DFT results

* Ta₃CoB₄ in No. 38: DFT-r2SCAN formation enthalpy -0.68 eV/atom
* Cu₄PdO₅ in No. 15: DFT-HSE06 max. atomic moment 0.71 μ_B, magnetization 0.00 T, energetic preference for ferromagnetism over the lowest-lying alternative ordering -15 meV per magnetic atom